Simulation summary

- C₇H₉NO₂S (space group P1, triclinic), -0.75% (100) biaxial strain: rVV10 (remark: doubtful: the cell isn't fully relaxed) hole mass (harmonic mean over directions) 3.499 m_e, energy relative to the unstrained cell 0.048 meV/atom, mean in-plane stress, positive in tension -0.198 GPa
- Zn2GeO4 (space group R-3), -1% uniaxial strain along [0001]: PET-OMAD-S+D3(BJ) (machine-learned potential) energy relative to the unstrained cell 0.635 meV/atom, uniaxial stress, positive in tension -1.566 GPa
- Sr₃Cu₂Fe₂O₅Se₂ (space group I4/mmm, tetragonal): GGA-PBEsol net magnetic moment 0.6 μB/atom
- Hf₃AlN₂ (hafnium aluminum nitride) (space group Immm, orthorhombic): r2SCAN meta-GGA density of states within about 0.2 eV of the Fermi level 0.279 states/eV per atom
- intermetallic MnAu₉Cu₂ (space group P4/mmm, tetragonal), at 5 GPa: r2SCAN meta-GGA lattice constant a 4.028 Å, lattice constant c 11.81 Å, density 16.94 g/cm³, mean distance to the nearest neighbour 2.804 Å, shortest distance from Cu to its first shell of neighbours 2.787 Å, longest distance from Cu to its first shell of neighbours 2.848 Å
- ZrTiSe₃Te (space group Cm, monoclinic), at 3 GPa: PBEsol+DMFT calculated band gap 0.0 eV
- intermetallic Cr₂Mn₃Al (space group P4/mmm, tetragonal), at 10 GPa: r2SCAN meta-GGA volume 11 Å³/atom
- CrAs₂Se₆ (space group R3, rhombohedral), +2.4% biaxial strain parallel to (0001), zero out-of-plane strain: HSE06 hybrid DFT net magnetic moment 0.2 μB/atom
- intermetallic AgCuCd₄ (space group C2/m, monoclinic): GGA-PBEsol (remark: without LO-TO splitting) highest zone-center phonon frequency 171 cm-1
- intermetallic NiZn₇ (space group Fm3̄m, cubic): BEEF-vdW density of states within about 0.2 eV of the Fermi level 0.328 states/eV per atom
- CsHgScF₆ (cesium mercury scandium fluoride) (space group P312, trigonal), in the CsHgGaF₆ lattice: GGA-PBEsol (remark: doubtful: two programs disagree under PBEsol) hole mass (harmonic mean over directions) 6.626 m_e
- Hf₃TiSe₅Te₃ (space group P3m1, trigonal): r2SCAN+D3(BJ) volume 26 Å³/atom